beta-CaB2H8 (P42/m, #84)
functional: HSE06
optical dielectric constant: 2.72
real part of the refractive index: 1.65
birefringence: 0.031
reflectivity below the band gap: 0.060
electronic polarizability αe: 8.50 Å³ per formula unit

GaMnTeO6 (C2/c, #15)
functional: r2SCAN+U
average Mn vibrational frequency ωav: 246 cm^-1
average Ga vibrational frequency ωav: 235 cm^-1
average Te vibrational frequency ωav: 257 cm^-1
average O vibrational frequency ωav: 477 cm^-1

lithium gold sulfide LiAuS (Fddd, #70), temperature: 300 K
functional: r2SCAN
phononic part of the thermal conductivity for heat flow along the crystallographic a axis: 1.7 W/m-K
κph ∥ b: 1.3 W/m-K
κL along c: 2.1 W/m-K

Dy2OS2 (P21/c, #14), temperature: 600 K
functional: r2SCAN
phononic part of the thermal conductivity for heat flow along the crystallographic a axis: 1.8 W/m-K
κph ∥ b: 2.2 W/m-K
κL along c: 1.9 W/m-K

chromium molybdenum oxide Cr2MoO6 (P42/mnm, #136), temperature: 600 K
functional: r2SCAN+U
phononic part of the thermal conductivity for heat flow along the crystallographic a axis: 9.8 W/m-K
κph ∥ b: 9.8 W/m-K
κL along c: 11 W/m-K

YNiC2 (Amm2)
functional: r2SCAN
maximum phonon energy: 170 meV

indium titanium oxide In2Ti2O7 (C2/m, #12), temperature: 600 K
functional: r2SCAN
phonon frequency at 50% of cumulative κ_lat (grain size 100 nm): 67 cm^-1
phonon frequency at 90% of cumulative κ_lat (grain size 100 nm): 357 cm^-1

TlScTe2 (R-3m)
functional: r2SCAN+rVV10
remark: may be too low, without LO-TO splitting
phonon cutoff frequency: 251 cm^-1

Li7VN4 (P42/nmc), electrons
functional: r2SCAN + SOC
Seebeck coefficient α for a doping density of 1e+18/cm³ at 600 K: -666 uV/K
Seebeck coefficient α for a doping density of 1e+19/cm³ at 600 K: -468 uV/K
Seebeck coefficient α for a doping density of 1e+20/cm³ at 600 K: -272 uV/K
Seebeck coefficient α for a doping density of 1e+21/cm³ at 600 K: -101 uV/K

yttrium bismuth magnesium oxide YBiMg2O6 (R3, #146)
functional: r2SCAN
rms thermal displacement of O atoms parallel to c at 298 K: 0.082 angstrom
u_rms,⊥c(O, 298 K): 0.076 angstrom

calcium indium aluminum selenide Ca2InAlSe5 (Cmc21, #36), temperature: 300 K
functional: r2SCAN+rVV10
frequency at 50% cumulative lattice thermal conductivity: 47 cm^-1
frequency at 90% cumulative lattice thermal conductivity: 156 cm^-1

barium lanthanum ruthenium oxide Ba2LaRuO6 (R-3, #148)
functional: r2SCAN
Ba root mean square displacement (1D RMSD) at 0 K: 0.040 angstrom
La root mean square displacement (1D RMSD) at 0 K: 0.032 angstrom
Ru root mean square displacement (1D RMSD) at 0 K: 0.030 angstrom
O root mean square displacement (1D RMSD) at 0 K: 0.066 angstrom